With TASK, we obtain for the (110) surface of CuSnSb [F-43m] (6.9 Å film) an ionization potential (IP) of 4.0 eV.